DFT results

Within PBEsol, NbCo2Cu intermetallic [P4/mmm, tetragonal] (lattice fixed to that of NbRh2Cu) is found to have a lowest ω_opt(Γ) (< 0 if imaginary) of 82.07 cm^-1. ordered SrHgP0.5As0.5 [P-6m2, hexagonal] was studied in vdW-DF-C09 (remark: without LO-TO splitting), where its ω_max(Γ) equals 172 cm^-1.